{"compound": "a-SiO2 surface at a coverage of 4.1 OH/nm²", "system": "band of the antisymmetric C-H stretch of CH3 bonded to Si (4 modes per cell) at the reacting site after the step O-H* + SiMe3(NEt2) → O-SiMe2(NEt2)* + CH4, 1.5 nm² supercell", "method": "r2SCAN+rVV10", "remark": "not checked against measurements; one small patch, and a learned potential made the glass; the product may have lower forms", "infrared intensity (per cell, field normal to the surface) [km/mol]": 15}